At the r²SCAN+rVV10 level, SrZn₂P₂(0001) with a hexagonal C(0001) overlayer shows a minimum interfacial distance of 3.53 Å and an interface dipole potential step ΔV of -0.60 eV. According to r2SCAN, PtTe₂ on a 3C-SiC(110) substrate has a specific interface energy γ_i of 1.71 J/m2. According to HSE06 + SOC, the In₀.₁₂₅Al₀.₁₂₅Ga₀.₇₅As/GaAs interface, pseudomorphic on GaAs(001) has a CBO (GaAs relative to In₀.₁₂₅Al₀.₁₂₅Ga₀.₇₅As) of 0.034 eV, a VBO (In₀.₁₂₅Al₀.₁₂₅Ga₀.₇₅As relative to GaAs) of -0.009 eV, a calculated bandgap of In₀.₁₂₅Al₀.₁₂₅Ga₀.₇₅As of 1.280 eV and a calculated bandgap of GaAs of 1.304 eV. At the r²SCAN+rVV10 level, monoclinic HfO₂(10-1) with an YMg(100) overlayer shows a minimum interfacial distance of 2.14 Å and an interface dipole potential step ΔV of 0.05 eV. According to r2SCAN, ZrO₂ covered by largely disordered La₃Pt, with 2 O/nm² at the interface (remark: a learned potential made the glass) has an electrode work function (WF) after interface cleavage of 2.727 eV and a work per unit area to separate the interface without relaxation of 4.656 J/m2. According to r²SCAN+rVV10, Fm-3m Rh2P(111) on P-6m2 InSe(0001) has a minimum interfacial distance of 2.47 Å and an interface dipole potential step ΔV of 0.20 eV. According to r²SCAN+rVV10, P21/c Ba2Bi2O5(10-1) on P-3m1 CaCd2P2(0001) has a W_sep of 0.67 J/m2, a minimum interfacial distance of 2.31 Å and an interface dipole potential step ΔV of -1.79 eV. According to r²SCAN with HSE06 band edges, HfSiO₄ covered by largely disordered PdZr, with 7 O/nm² at the interface (remark: a learned potential made the glass; doubtful) has a p-type Schottky barrier height of 4.831 eV.